First-principles data

trigonal Hf2CoNi2Si4 (hafnium cobalt nickel silicide) (P3m1, no. 156), neutral native silicon interstitial, supercell of 36 atoms; MS0; DOS near E_F (about ±0.4 eV) 0.427 states/eV per atom
rhombohedral MgMnIn4Se8 (magnesium manganese indium selenide) (R3m, no. 160); LDA (remark: not the ground state); DOS near E_F (about ±0.4 eV) 0.140 states/eV per atom; spin polarization near E_F 70.99 %; largest single-site spin moment (m_max) 4.577 μ_B
tetragonal Hf2Ti2BiSb (hafnium titanium bismuth antimonide) (I4mm, no. 107), gallium atom occupying an antimony lattice site, on 1 of 5 sublattice sites; HSE06; DOS near E_F (about ±0.4 eV) 0.498 states/eV per atom
rhombohedral YScAsSe (R3m, no. 160), neutral selenium-site vacancy, supercell of 52 atoms; r²SCAN; DOS near E_F (about ±0.4 eV) 0.480 states/eV per atom
Ti4Nb2CN5 (C2/m); HSEsol; DOS near E_F (about ±0.4 eV) 0.328 states/eV per atom
Ga3Al3N4P2 (P3m1); r2SCAN+SOC; DOS near E_F (about ±0.4 eV) 0.040 states/eV per atom
rhombohedral Ca-Pt-Zn compound Ca3PtZn8 (R-3m, no. 166), indium atom occupying a zinc lattice site (6-fold site), on 1 of 32 sublattice sites; vdW-DF-cx; DOS near E_F (about ±0.4 eV) 0.407 states/eV per atom
trigonal ordered Sr0.25Ca0.75Cu (P3m1, no. 156), palladium atom occupying a copper lattice site (site 2 of 4), on 1 of 16 sublattice sites; PBEsol; DOS near E_F (about ±0.4 eV) 0.611 states/eV per atom
L10 AuCu, calcium atom occupying a copper lattice site, on 1 of 16 sublattice sites; HSE06; DOS near E_F (about ±0.4 eV) 0.248 states/eV per atom
ZrRu2Ge2 (I4/mmm); HSE06; DOS near E_F (about ±0.4 eV) 0.280 states/eV per atom; Voigt–Reuss–Hill shear modulus 71.41 GPa; Hill-averaged Young's modulus 190.3 GPa; C11 279.1 GPa; C12 149.3 GPa; C13 134.9 GPa
BaPtZn3 (I4mm), Ag substituting for Zn (5-fold site), 1 in 15; r2SCAN+SOC; DOS near E_F (about ±0.4 eV) 0.480 states/eV per atom
cubic Mg-Pt-Ag-Ga compound MgPtAgGa (F-43m, no. 216); HSE06 (remark: doubtful); DOS near E_F (about ±0.4 eV) 0.278 states/eV per atom